DFT results

GGA-PBEsol run on GaAl4N2Sb3 in I-4m2 finished: near-Fermi-level density of states (DOS, window half-width ≈ 0.2 eV) = 0.398 states/eV per atom
AM05 run on cubic Ag7Al in Fm-3m finished: near-Fermi-level density of states (DOS, window half-width ≈ 0.2 eV) = 0.227 states/eV per atom
HSE run on trigonal NiCuSb2 in P-3m1 finished: near-Fermi-level density of states (DOS, window half-width ≈ 0.2 eV) = 0.275 states/eV per atom, average electron speed at the Fermi level = 9.470 10⁵ m/s
DFT-LDA run on Co3InN in Pm-3m, on the lattice of Co3PdN finished: near-Fermi-level density of states (DOS, window half-width ≈ 0.2 eV) = 0.796 states/eV per atom, DOS spin polarization near EF = -26.37 %, maximum local spin moment = 0.741 Bohr magnetons
r²SCAN run on hexagonal SnCuP in P-62m finished: near-Fermi-level density of states (DOS, window half-width ≈ 0.2 eV) = 0.175 states/eV per atom
r2SCAN+D3(BJ) run on orthorhombic TaVPt6 in Cmmm, (001) biaxial strain, ε∥ = +2.4%, ε⊥ = 0 finished: near-Fermi-level density of states (DOS, window half-width ≈ 0.2 eV) = 0.582 states/eV per atom, DOS spin polarization near EF = 30.41 %, maximum local spin moment = 1.615 Bohr magnetons, energy relative to the unstrained structure = 33.09 meV per atom, mean in-plane stress σ∥ (positive = tensile) = 13.77 GPa
DFT-LDA run on CsCl-type nickel monoaluminide, sheared by +3% between the [110] and [001] axes finished: near-Fermi-level density of states (DOS, window half-width ≈ 0.2 eV) = 0.398 states/eV per atom, average electron speed at the Fermi level = 7.178 10⁵ m/s, energy relative to the unstrained structure = 4.500 meV per atom, shear stress component = 4.226 GPa
optB86b-vdW run on rhombohedral AlGeTe2 in R-3m, with the lattice vectors of InGeTe2 finished: near-Fermi-level density of states (DOS, window half-width ≈ 0.2 eV) = 0.429 states/eV per atom, average electron speed at the Fermi level = 6.960 10⁵ m/s
AM05 run on tetragonal SrAg2PbS4 in I-42m finished: near-Fermi-level density of states (DOS, window half-width ≈ 0.2 eV) = 0.576 states/eV per atom
HSE run on FeIrCu2 in P4mm (remark: not the ground state) finished: near-Fermi-level density of states (DOS, window half-width ≈ 0.2 eV) = 0.517 states/eV per atom, DOS spin polarization near EF = -25.07 %, maximum local spin moment = 3.398 Bohr magnetons
AM05 run on orthorhombic OsPt5 in Cmmm finished: near-Fermi-level density of states (DOS, window half-width ≈ 0.2 eV) = 1.291 states/eV per atom
GGA-PBEsol run on orthorhombic Zr7Cr in Cmmm, with the lattice vectors of Ta7Cr finished: near-Fermi-level density of states (DOS, window half-width ≈ 0.2 eV) = 1.208 states/eV per atom
DFT-LDA run on Pb2S3 in R-3m finished: near-Fermi-level density of states (DOS, window half-width ≈ 0.2 eV) = 0.437 states/eV per atom
GGA-PBEsol run on tetragonal Ca2LaCu in P4mm finished: near-Fermi-level density of states (DOS, window half-width ≈ 0.2 eV) = 1.262 states/eV per atom, average electron speed at the Fermi level = 2.194 10⁵ m/s, Voigt–Reuss–Hill shear modulus = 15.40 GPa, Young's modulus (Voigt–Reuss–Hill average) = 38.91 GPa, elastic tensor component C11 = 55.72 GPa, elastic tensor component C12 = 12.97 GPa
SOGGA run on TiPt2In in P4/mmm finished: near-Fermi-level density of states (DOS, window half-width ≈ 0.2 eV) = 0.693 states/eV per atom, average electron speed at the Fermi level = 3.311 10⁵ m/s
optB86b-vdW run on Ba2YZrO6 in C2/m, +2.4% biaxial strain in the (001) plane, other dimensions held finished: near-Fermi-level density of states (DOS, window half-width ≈ 0.2 eV) = 0.993 states/eV per atom
HISS run on MgScRhSn in F-43m finished: near-Fermi-level density of states (DOS, window half-width ≈ 0.2 eV) = 0.398 states/eV per atom
r²SCAN run on monoclinic ordered TiS0.5Se1.5 in Pm finished: near-Fermi-level density of states (DOS, window half-width ≈ 0.2 eV) = 0.192 states/eV per atom
AM05 run on orthorhombic Ti2InB2 in Cmmm finished: near-Fermi-level density of states (DOS, window half-width ≈ 0.2 eV) = 0.387 states/eV per atom
GGA-PBEsol run on HfZrCuZn in P4mm finished: near-Fermi-level density of states (DOS, window half-width ≈ 0.2 eV) = 0.933 states/eV per atom, average electron speed at the Fermi level = 2.459 10⁵ m/s, Voigt–Reuss–Hill shear modulus = 34.41 GPa, Young's modulus (Voigt–Reuss–Hill average) = 94.65 GPa, elastic tensor component C11 = 148.6 GPa, elastic tensor component C12 = 114.3 GPa
r²SCAN run on cubic WC (tungsten monocarbide) in Fm-3m finished: near-Fermi-level density of states (DOS, window half-width ≈ 0.2 eV) = 0.511 states/eV per atom
GGA-PBEsol run on rhombohedral Mg2AuN in R-3m finished: near-Fermi-level density of states (DOS, window half-width ≈ 0.2 eV) = 0.180 states/eV per atom, average electron speed at the Fermi level = 6.067 10⁵ m/s, Voigt–Reuss–Hill shear modulus = 36.80 GPa, Young's modulus (Voigt–Reuss–Hill average) = 97.74 GPa, elastic tensor component C11 = 159.6 GPa, elastic tensor component C12 = 63.03 GPa
LAK run on cubic NbO (niobium(II) oxide) in Pm-3m, uniaxial strain ε = +0.5% along [111] finished: near-Fermi-level density of states (DOS, window half-width ≈ 0.2 eV) = 0.332 states/eV per atom, energy relative to the unstrained structure = 0.246 meV per atom, σ_uniaxial (tensile > 0) = 1.443 GPa
DFT-LDA run on AuCu in R-3m finished: near-Fermi-level density of states (DOS, window half-width ≈ 0.2 eV) = 0.303 states/eV per atom, average electron speed at the Fermi level = 11.02 10⁵ m/s